crystal	symmetry	case	experiment	method	remark	surface formation energy [J/m²]
gamma-copper monobromide	F-43m, cubic	(110) face, 8.1 Å thick	-	GGA-PBE	doubtful: this method may have relaxed the cell to another structure than the given one	0.0
beta-pentalithium aluminate	-	(010) face, 6.4 Å thick	-	rigid-ion Morse (force field)	-	1.0
trigonal AlGa2N3	P3m1, trigonal	(11-20) face, 4.8 Å thick	-	GGA-PBE	-	1.9
rhombohedral ordered Ga0.75Al0.25As	R3m, rhombohedral	(11-20) face, 6.0 Å thick	-	GGA-PBEsol	-	0.8
t-zirconium oxide	-	(100) face, 7.2 Å thick	ZrO2 (tetragonal, P42/nmc): mean surface energy = 0.9 J/m² (powder, nanostructure, surface enthalpy, nanocrystalline, area from XRD crystallite size, oxide melt solution calorimetry)	GGA-PBE	-	0.9
B2 iron rhodium	Pm-3m, cubic	(110) face, 10.5 Å thick	-	GGA-PBEsol	-	2.2
Sc2CO	P-6m2	(11-20) surface, 3.8 Å film	-	GGA-PBE	doubtful: it includes the strain energy of another functional's geometry	1.2
trigonal tellurium	-	(0001) face, 17.9 Å thick	-	LDA	-	0.5
WIrO4	Cmmm	(010) surface, 6.7 Å film	-	GGA-PBEsol	-	1.2
monoclinic ordered HgSe0.2Te0.8	Cm, monoclinic	(010) face, 9.1 Å thick	-	GGA-PBEsol	-	0.2
rhombohedral thallium arsenic selenide	R3m, rhombohedral	(11-20) face, 4.9 Å thick	-	PET-MAD-S 1.6 (machine-learned potential)	-	0.2
antifluorite dirubidium sulfide	-	(111) face, 18.1 Å thick	-	PBE+D4	doubtful: it includes the strain energy of another functional's geometry	0.2